Simulation summary

Compound  Symmetry  System  Theory  Remark  Formation enthalpy [eV]
SrIn6Ga2  P4/mmm  neutral C interstitial, 36 atoms per supercell, pure elements as reference  r2SCAN meta-GGA  doubtful  2.5
V12Pt3As  Pmmm  neutral vanadium vacancy defect (site 4 of 5), 32 atoms per supercell, pure elements as reference  DFT (PBEsol)  -  2.5
MgSn2O3  Pmmn  neutral native O interstitial, 24 atoms per supercell, pure elements as reference  r2SCAN+D3(BJ)  -  -2.6
BaCu2Sb2Se6  P-1  neutral Se vacancy defect (next to 1 Cu and 2 Sb), 33 atoms per supercell, pure elements as reference  r2SCAN meta-GGA  -  1.0
PbCdSn2Se4  P-1  neutral Cu interstitial, 32 atoms per supercell, pure elements as reference  DFT-LDA  doubtful: it includes the strain energy of another functional's geometry  1.3
HfTi5In6  Immm  neutral In vacancy (next to 2 Hf, 4 In and 6 Ti), 36-atom cell, from the pure elements  SevenNet-0 (machine-learned potential)  -  1.8
Y3Zr2N4  P-3m1  neutral N vacancy (site 1 of 2), 36-atom cell, from the pure elements  DFT (PBEsol)  -  4.1
Mn2SCl2  C2/m  neutral Mn vacancy defect, 30 atoms per supercell, pure elements as reference  OFR2  doubtful: it includes the strain energy of another functional's geometry  1.8
TaMo2SnS8  P-6m2  neutral S vacancy defect (site 4 of 4), 36 atoms per supercell, pure elements as reference  PET-OMAD-S (machine-learned potential)  doubtful: it includes the strain energy of another functional's geometry  3.3
In2Al6AsSb7  P3m1  neutral Sb-on-In antisite defect (next to 3 As and 1 Sb), 48 atoms per supercell, pure elements as reference  r2SCAN+D3(BJ)-ATM  doubtful: it includes the strain energy of another functional's geometry  1.8
BaPtIn5  P4/mmm  neutral In vacancy defect (3-fold site), 28 atoms per supercell, pure elements as reference  DFT-LDA  doubtful: it includes the strain energy of another functional's geometry  1.2
InGa5Se5S  Cm  neutral Se interstitial, 36-atom cell, from the pure elements  r2SCAN+D4  -  2.2